DFT results

| compound | space group | theory | formation energy [eV per atom] |
|---|---|---|---|
| BaI<sub>3</sub>In | Pnma, no. 62 | DFT-r2SCAN | -1.46 |